Computed values

Q: What does r2SCAN give for CoNiGeSi in P21, No. 4?
A: The average DOS within approximately ±0.2 eV of the Fermi level is 0.416 states/eV per atom.

Q: What does RPBE give for Heusler Ni2MnIn(110) (6.3 Å film)?
A: The average DOS within approximately ±0.2 eV of the Fermi level is 0.651 states/eV per atom, the electron spin polarization in an energy window around EF is -23.71 % and the largest atomic spin magnetic moment is 3.972 μ_B.

Task: estimate the PBEsol result for a 2D slab of HfZrSe2Te2 in Pm, No. 6 (2 layers).
Answer: average DOS within approximately ±0.2 eV of the Fermi level 0.212 states/eV per atom

Q: What does PBE+D3(BJ) give for a 2D slab of CdI2-type vanadium ditelluride (5 layers)?
A: The average DOS within approximately ±0.2 eV of the Fermi level is 0.658 states/eV per atom, the electron spin polarization in an energy window around EF is -2.64 % and the largest atomic spin magnetic moment is 0.694 μ_B.

Task: estimate the LDA result for the (100) surface of FeB-type HfSi in Pnma (6.8 Å film).
Answer: average DOS within approximately ±0.2 eV of the Fermi level 0.454 states/eV per atom

Task: estimate the r2SCAN+SOC result for a 2D slab of CuSnO2 in P4mm, No. 99 (3 layers) (remark: doubtful).
Answer: average DOS within approximately ±0.2 eV of the Fermi level 0.247 states/eV per atom

Task: estimate the PBEsol result for WSiC2(11-20) in P3m1, No. 156 (7.7 Å film).
Answer: average DOS within approximately ±0.2 eV of the Fermi level 0.356 states/eV per atom

Q: What does PBE give for a 2D slab of ordered FeS0.5Se0.5 in P4mm, No. 99 (1 layer)?
A: The average DOS within approximately ±0.2 eV of the Fermi level is 0.621 states/eV per atom.

Q: What does rev-vdW-DF2 give for Hf2Ta3 in C2/m?
A: The average DOS within approximately ±0.2 eV of the Fermi level is 1.374 states/eV per atom.

Q: What does PBEsol give for ordered TiSi0.5Ge0.5(010) in P-6m2, No. 187 (3.5 Å film) (remark: doubtful)?
A: The average DOS within approximately ±0.2 eV of the Fermi level is 0.462 states/eV per atom.

Q: What does PBEsol give for molybdenum(110) (11.1 Å film)?
A: The average DOS within approximately ±0.2 eV of the Fermi level is 0.826 states/eV per atom.

Q: What does PBE give for a film with its surfaces parallel to the (111) planes of NbZn3 (about 9 Å thick, with Cd for the outermost Zn)?
A: The average DOS within approximately ±0.2 eV of the Fermi level is 0.711 states/eV per atom.

Q: What does PBE give for a film with its surfaces parallel to the (10-10) planes of zirconium (about 11 Å thick, with Nb for the outermost Zr)?
A: The average DOS within approximately ±0.2 eV of the Fermi level is 1.616 states/eV per atom.

Task: estimate the LDA result for ordered Zr0.5Ti0.5Si2(010) in Amm2, No. 38 (7.2 Å film).
Answer: average DOS within approximately ±0.2 eV of the Fermi level 0.709 states/eV per atom

Task: estimate the PBE result for the (10-10) surface of Ti3CN2 in P-3m1 (10.5 Å film).
Answer: average DOS within approximately ±0.2 eV of the Fermi level 0.394 states/eV per atom

Task: estimate the PBE result for TaWMo in Cmmm, No. 65.
Answer: average DOS within approximately ±0.2 eV of the Fermi level 0.470 states/eV per atom

Task: estimate the PBEsol result for Hf2V2CN3(010) in C2/m, No. 12 (6.1 Å film).
Answer: average DOS within approximately ±0.2 eV of the Fermi level 0.587 states/eV per atom

Q: What does PBE give for HfNbCN(11-20) in R3m, No. 160 (8.0 Å film) (remark: doubtful)?
A: The average DOS within approximately ±0.2 eV of the Fermi level is 0.436 states/eV per atom.

Task: estimate the PBEsol result for InBP2(11-20) in P3m1, No. 156 (5.4 Å film).
Answer: average DOS within approximately ±0.2 eV of the Fermi level 0.427 states/eV per atom

Q: What does PBEsol give for Al2NP(11-20) in R-3m, No. 166 (9.4 Å film)?
A: The average DOS within approximately ±0.2 eV of the Fermi level is 0.138 states/eV per atom.

Q: What does PBEsol give for MoAl5(10-10) in P6322, No. 182 (8.5 Å film)?
A: The average DOS within approximately ±0.2 eV of the Fermi level is 0.536 states/eV per atom.

Task: estimate the SCAN result for indium(001) in Cmce, No. 64 (12.6 Å film) (remark: doubtful).
Answer: average DOS within approximately ±0.2 eV of the Fermi level 0.271 states/eV per atom

Task: estimate the PBEsol result for the (100) surface of Ni3Fe in I4/mmm (5.3 Å film).
Answer: average DOS within approximately ±0.2 eV of the Fermi level 1.244 states/eV per atom, electron spin polarization in an energy window around EF -71.64 % and largest atomic spin magnetic moment 3.094 μ_B

Task: estimate the LDA result for TiMoAl6(010) in C2/m, No. 12 (9.5 Å film).
Answer: average DOS within approximately ±0.2 eV of the Fermi level 0.555 states/eV per atom